Computed values

Calculations on ordered Mg1.5Cd1.5Pt2Au (I4/mmm) with HSE06 yield an average DOS within approximately ±0.4 eV of the Fermi level of 0.234 states/eV per atom and a highest Γ-point phonon frequency of the simulation cell of 265.8 1/cm.
With N12, we obtain for Co5PtNi2 (I4/mmm) an average DOS within approximately ±0.4 eV of the Fermi level of 1.163 states/eV per atom, a degree of spin polarisation around EF of -63.06 %, a largest single-site spin moment (m_max) of 1.723 Bohr magnetons and an excess enthalpy over a mechanical mixture of Pm-3m Co3Ni and Pm-3m Pt3Ni of -8.114 meV per atom.
With PBEsol, we obtain for NbW4Mo (P-1) an average DOS within approximately ±0.4 eV of the Fermi level of 0.430 states/eV per atom.
Calculations on ZrSc7Sn4 (I-42m) with HSE06 yield an average DOS within approximately ±0.4 eV of the Fermi level of 0.469 states/eV per atom.
Calculations on W10CuAg (Immm) with OFR2 yield an average DOS within approximately ±0.4 eV of the Fermi level of 0.834 states/eV per atom.
Calculations on HfSc3Ga4Sb4 (I4mm) with HISS yield an average DOS within approximately ±0.4 eV of the Fermi level of 0.302 states/eV per atom.
Calculations on Rh3Pt3Au2Zn4 (I4/mmm) (-2.4% [001] uniaxial strain, lateral dimensions fixed) with r²SCAN-L yield an average DOS within approximately ±0.4 eV of the Fermi level of 0.657 states/eV per atom.
Calculations on Pt10CuNi (Imm2) with LDA yield an average DOS within approximately ±0.4 eV of the Fermi level of 1.571 states/eV per atom, a degree of spin polarisation around EF of -7.82 % and a largest single-site spin moment (m_max) of 0.530 Bohr magnetons.
With HSEsol, we obtain for Sc3Ru2Au (P4/mmm) an average DOS within approximately ±0.4 eV of the Fermi level of 0.315 states/eV per atom.
Calculations on CoTeO (P4/nmm) with OFR2 yield an average DOS within approximately ±0.4 eV of the Fermi level of 0.738 states/eV per atom, a degree of spin polarisation around EF of -35.09 % and a largest single-site spin moment (m_max) of 2.018 Bohr magnetons.
Calculations on Nb3Bi (Pm-3n) with r2SCAN yield an average DOS within approximately ±0.4 eV of the Fermi level of 0.570 states/eV per atom, a Hill-averaged shear modulus GH of 71.53 GPa, a modulus of elasticity (Hill average) of 188.0 GPa, a C11 of 305.5 GPa, a C12 of 100.5 GPa and a C44 of 56.04 GPa.
Calculations on Ti4NbS5Se5 (P3m1) with LDA yield an average DOS within approximately ±0.4 eV of the Fermi level of 0.411 states/eV per atom.
With r2SCAN, we obtain for 9R-barium ruthenium trioxide (R-3m) (uniaxial strain ∥ [11-20]: -1.2%) (remark: doubtful: the average over energy may be far from the value at the Fermi level itself, and can even change the other way) an average DOS within approximately ±0.4 eV of the Fermi level of 0.585 states/eV per atom.
Calculations on Y6BiO12 (R-3) (uniaxial strain ∥ [0001]: -2.4%) with rVV10 yield an average DOS within approximately ±0.4 eV of the Fermi level of 0.577 states/eV per atom.
With HSEsol, we obtain for CaLa2CoNi (Pm) an average DOS within approximately ±0.4 eV of the Fermi level of 0.629 states/eV per atom.
Calculations on Gd3ZrO (P-4m2) with PBEsol+U yield an average DOS within approximately ±0.4 eV of the Fermi level of 0.936 states/eV per atom and a largest single-site spin moment (m_max) of 6.983 Bohr magnetons.
With r2SCAN, we obtain for Ti2Ir3RhSn2 (C222) an average DOS within approximately ±0.4 eV of the Fermi level of 0.399 states/eV per atom, a highest Γ-point phonon frequency of the simulation cell of 306.4 1/cm and an excess enthalpy over a mechanical mixture of I4/mmm TiRh2Sn and I4/mmm TiIr2Sn of -5.061 meV per atom.
Calculations on ZrPtGa2 (Cmcm) with rev-vdW-DF2 yield an average DOS within approximately ±0.4 eV of the Fermi level of 0.418 states/eV per atom.
With r²SCAN+rVV10, we obtain for MgCu2O3 (Pmmn) an average DOS within approximately ±0.4 eV of the Fermi level of 0.345 states/eV per atom.
With optPBE-vdW, we obtain for ordered OsAl0.5In0.5O4 (P-1) an average DOS within approximately ±0.4 eV of the Fermi level of 0.529 states/eV per atom, a degree of spin polarisation around EF of -7.50 %, a largest single-site spin moment (m_max) of 0.886 Bohr magnetons and an excess enthalpy over a mechanical mixture of P21/c OsAlO4 and P21/c OsInO4 of 19.20 meV per atom.
Calculations on copper(II) sulphide (CuS) (P63mc) ((0001) in-plane biaxial strain of +1.2%) with r2SCAN yield an average DOS within approximately ±0.4 eV of the Fermi level of 0.789 states/eV per atom, a strain-induced change in total energy of 1.932 meV per atom and an avg. in-plane stress (+ = tension) of 1.472 GPa.
Calculations on MnAg2AuS4 (I-42m) with TM yield an average DOS within approximately ±0.4 eV of the Fermi level of 0.409 states/eV per atom, a degree of spin polarisation around EF of 50.80 % and a largest single-site spin moment (m_max) of 2.383 Bohr magnetons.
Calculations on ordered Hf0.5Zr2.5Rh2Cu (I4mm) ((110) in-plane biaxial strain of +1.5%) with HISS yield an average DOS within approximately ±0.4 eV of the Fermi level of 0.579 states/eV per atom, a strain-induced change in total energy of 2.165 meV per atom and an avg. in-plane stress (+ = tension) of 1.376 GPa.
Calculations on Co4Nb3V (I4/mmm) with PBEsol yield an average DOS within approximately ±0.4 eV of the Fermi level of 1.144 states/eV per atom, a Hill-averaged shear modulus GH of 63.87 GPa, a modulus of elasticity (Hill average) of 175.3 GPa, a highest Γ-point phonon frequency of the simulation cell of 294.6 1/cm, an excess enthalpy over a mechanical mixture of P4/mmm CoV and P4/mmm CoNb of 28.53 meV per atom and a Poisson's ratio (Hill) of 0.372.
With rev-vdW-DF2, we obtain for YLuCo2C2 (Fmmm) an average DOS within approximately ±0.4 eV of the Fermi level of 0.688 states/eV per atom, a degree of spin polarisation around EF of -21.76 % and a largest single-site spin moment (m_max) of 0.372 Bohr magnetons.
Calculations on AlB2-type HfB2 (P6/mmm) with v2-sregTM yield an average DOS within approximately ±0.4 eV of the Fermi level of 0.095 states/eV per atom.
Calculations on Sr2AgAuBi2 (Cm) with TASK yield an average DOS within approximately ±0.4 eV of the Fermi level of 0.042 states/eV per atom.
Calculations on ordered ReSe1.5Te0.5 (P-6m2) with MS2 yield an average DOS within approximately ±0.4 eV of the Fermi level of 0.832 states/eV per atom.
Calculations on ordered ZrS0.5Se1.25Te0.25 (P3m1) with HSE06+D3(BJ) yield an average DOS within approximately ±0.4 eV of the Fermi level of 0.144 states/eV per atom.
With PBEsol, we obtain for In2Ga3P3Te3 (Pmm2) an average DOS within approximately ±0.4 eV of the Fermi level of 0.112 states/eV per atom and a highest Γ-point phonon frequency of the simulation cell of 359.8 1/cm.
Calculations on Ti3Se2S4 (C2/m) with r2SCAN yield an average DOS within approximately ±0.4 eV of the Fermi level of 0.208 states/eV per atom.
Calculations on Ta4ZrVN6 (P-6) (on the lattice of Ta4NbVN6) with rMS-RPBEl yield an average DOS within approximately ±0.4 eV of the Fermi level of 0.163 states/eV per atom.